InScO3 (Imma) by mBJ => m_e* 0.44 m0